First-principles data

gas-phase addition of HF to WOF₄ to form W(OH)F₅ by ωB97X-D3(BJ) -> Hirshfeld charge on W in the product 0.96 e